Formula, Space group, Case, Functional, Remark, Result
aqueous [Cu(C4H5NO4)(H2O)]⁻, -, "distorted T-shaped, singlet, ligand bound by 1 amine N and 1 carboxyl O; ligand, in any protonation state: iminodiacetate", B3LYP-D4/C-PCM with no outer waters, -, highest ν_harm 3794 cm-1
an N vacancy near the interface of Si3N4 on the polar faces of Al0.25Ga0.75N, -, "5.3 Å into the amorphous Si3N4 from interface 2, the N face, (000-1), of Al0.25Ga0.75N against Si3N4, at a site bonded to 3 Si", HSE06, one site in one model; a metastable level; includes a wider rearrangement of the stack; this method missed its lab check; includes rebonding, "defect transition level above the valence band of Al₀.₂₅Ga₀.₇₅N for charge +2 → +1, without lattice relaxation after the transition 4.05 eV; reorganization energy in the final charge state, q = +2 → +1 2.23 eV; defect transition level above the valence band of Al₀.₂₅Ga₀.₇₅N for charge +1 → +2, without lattice relaxation after the transition 0.54 eV; reorganization energy in the final charge state, q = +1 → +2 1.29 eV; mass-weighted displacement ΔQ between charge states +2 and +1 7.5 amu^½ Å"
c-silicon, -, "Auᵢ, charge 0, spin 1/2, about Td symmetry, nucleus: Si with 4 Si at 2.36 Å, 4.7 Å from the atom with the most spin, mean of 4 alike", HSE06, this charge is never the stable one; probably depends on the cell's size; the isotropic part lacks core polarization, smallest-magnitude principal value of the ²⁹Si hyperfine tensor -20.0 MHz; intermediate-magnitude principal value of the ²⁹Si hyperfine tensor -20.0 MHz; ²⁹Si HF tensor principal value Aii (largest in magnitude) -20.9 MHz
hydroxylated alpha-phase Al₂O₃ (0001) with 15.3 × 10¹⁴ bridging OH groups per cm², -, "Br atom (no bond to the surface; accepting 3 H bonds from O) of reacted HBr (split into Br (with no bond to the surface) and H (on O)), θ = 0.73 nm⁻²", r2SCAN ΔSCF on r2SCAN+rVV10 geometries, not checked against measurements; other products may be lower, Br 3d5/2 binding energy minus that of Br bonded to H in gaseous HBr -5.24 eV; initial-state component of the Br 3d5/2 binding energy shift with respect to Br bound to H in gaseous HBr -3.39 eV; screening term in ΔEB(Br 3d5/2) relative to H-bound Br in HBr(g) -1.85 eV
amorphous InGaZnO₄ with a surface OH concentration of 6.9 per nm², -, "reaction O-In(acac)2* + H2O → O-In(OH)(acac)* + Hacac (co-reactant's ligand exchange; following O-H* + In(acac)3 → O-In(acac)2* + Hacac; the grafted In is bonded to two O of the surface), A = 1.16 nm² per surface cell", ωB97M-V//r2SCAN+rVV10, not checked against measurements; one patch of a glass that a learned potential made, "energy of adsorption before reaction, with negative values for bound states -0.92 eV; reaction energy with both reactants and products at infinite separation 1.33 eV; reaction energy at the most stable site found, from separated reactants to separated products 1.05 eV; energy of reaction from isolated reactants to adsorbed products, before any product desorbs 0.06 eV; ΔE_des of the gaseous product 1.27 eV"
amorphous indium gallium oxide with an atomic In:Ga ratio of 3:1, -, "O atom (bonded to 2 In and 1 Ga; 3.04 Å from the defect) at an O vacancy (charge 0; the missing O was bonded to 2 In and 2 Ga; nearest metals Ga at 1.8 Å, In at 1.9 Å, Ga at 2.2 Å, In at 2.7 Å and Ga at 3.3 Å)", HSE06 on r2SCAN geometries, such values missed their lab check; a learned potential made the glass; it may ionize in a larger cell, ¹⁷O C_Q 5.02 MHz
gaseous HfMe, -, name: methylhafnium, ωB97M-V//ωB97X-D3(BJ), not checked against measurements, VEA -0.06 eV
ordered Sc0.125Al0.875N, Cm, "substitutional sodium impurity at the scandium site, an ordered alloy", HSE06, this charge state isn't settled, nearest-neighbor Na-N distance (charge state +4) 2.30 Å; off-center displacement of Na (charge state +4) 1.31 Å; nearest-neighbor Na-N distance (charge state -1) 2.14 Å; off-center displacement of Na (charge state -1) 0.07 Å